Calculations on Na2CeScSe4 (P2/m) with r²SCAN+rVV10 shifted to the HSE06 gap yield a computed offset of the absorption onset above the band gap of 0.15 eV, a direct-transition absorption onset at α = 10 × 10⁴ cm⁻¹ of 4.74 eV, a direct-transition absorption coefficient α(589 nm) of 0.00 per μm and an ideal solar cell efficiency η (thickness L = 0.5 μm, direct absorption) of 9.6 %.

With r²SCAN+U shifted to the HSE06 gap, we obtain for LiCrV(P2O7)2 (P1) a computed offset of the absorption onset above the band gap of 0.18 eV, a direct-transition absorption onset at α = 10 × 10⁴ cm⁻¹ of 3.80 eV, a direct-transition absorption coefficient α(589 nm) of 0.00 per μm and an ideal solar cell efficiency η (thickness L = 0.5 μm, direct absorption) of 8.1 %.

Calculations on HgCoNpO6 (P-31c) with r²SCAN+U shifted to the HSE06 gap yield a computed offset of the absorption onset above the band gap of 0.05 eV, a direct-transition absorption onset at α = 10 × 10⁴ cm⁻¹ of 3.20 eV, a direct-transition absorption coefficient α(589 nm) of 1.6 per μm and an ideal solar cell efficiency η (thickness L = 0.5 μm, direct absorption) of 20.2 %.

With r²SCAN shifted to the HSE06 gap, we obtain for La2MnO2Se2 (Cmc21) a computed offset of the absorption onset above the band gap of 0.20 eV, a direct-transition absorption onset at α = 10 × 10⁴ cm⁻¹ of 2.99 eV, a direct-transition absorption coefficient α(589 nm) of 0.00 per μm and an ideal solar cell efficiency η (thickness L = 0.5 μm, direct absorption) of 6.6 %.

With r²SCAN shifted to the HSE06 gap, we obtain for YCrS3 (Pnma) a computed offset of the absorption onset above the band gap of 0.57 eV, a direct-transition absorption onset at α = 10 × 10⁴ cm⁻¹ of 2.19 eV, a direct-transition absorption coefficient α(589 nm) of 6.8 per μm and an ideal solar cell efficiency η (thickness L = 0.5 μm, direct absorption) of 19.1 %.

With r²SCAN shifted to the HSE06 gap, we obtain for TbBi2O4Br (P4/mmm) (remark: 4f levels left out) a computed offset of the absorption onset above the band gap of 0.79 eV, a direct-transition absorption onset at α = 10 × 10⁴ cm⁻¹ of 4.29 eV, a direct-transition absorption coefficient α(589 nm) of 0.00 per μm and an ideal solar cell efficiency η (thickness L = 0.5 μm, direct absorption) of 3.3 %.

With r²SCAN+U shifted to the HSE06 gap, we obtain for CrVO4 (chromium vanadate) (P2/c) a computed offset of the absorption onset above the band gap of 0.20 eV, a direct-transition absorption onset at α = 10 × 10⁴ cm⁻¹ of 2.53 eV, a direct-transition absorption coefficient α(589 nm) of 0.00 per μm and an ideal solar cell efficiency η (thickness L = 0.5 μm, direct absorption) of 14.0 %.

With r²SCAN shifted to the HSE06 gap, we obtain for Ba4Ga(CN2)N3 (P21/c) a computed offset of the absorption onset above the band gap of 0.24 eV, a direct-transition absorption onset at α = 10 × 10⁴ cm⁻¹ of 3.35 eV, a direct-transition absorption coefficient α(589 nm) of 0.00 per μm and an ideal solar cell efficiency η (thickness L = 0.5 μm, direct absorption) of 7.2 %.